With PBEsol ΔSCF on r²SCAN+rVV10 geometries, we obtain for a surface Ru atom (bonded to 9 Ru, and to C of the adsorbate; 1.1 Å below the adsorbate-free surface's top heavy atom) beside reacted W(CO)6 (split into C5O5W (on Ru) and CO (on Ru)) on Ru(0001) surface with a 1/4 ML p(2×2) oxygen adlayer in hcp hollow sites (adsorbed at an areal density of 0.99/nm²) (remark: its lab check passed, but had no case like this; other products may be lower) a Ru 3d5/2 core-electron binding energy (CEBE) from EF on a scale anchored to one measured line of 279.80 eV and a Ru 3d5/2 binding energy shift relative to the substrate peak of -0.19 eV.
Calculations on a surface Ru atom (bonded to H, 6 Al and 4 Ru, and to 2 C and Pt of the adsorbate; 0.5 Å above the adsorbate-free surface's top heavy atom) beside intact adsorbed Pt(MeCp)Me3 on pristine RuAl (110) facet (adsorbed at an areal density of 1.00/nm²) with PBEsol ΔSCF on r²SCAN+rVV10 geometries (remark: its lab check passed, but had no case like this; partly dissociated, with a bond stretched by over 18%; its calibration, in a metal, may not carry over; at best metastable, as a reacted form is lower) yield a Ru 3d5/2 core-electron binding energy (CEBE) from EF on a scale anchored to one measured line of 279.37 eV.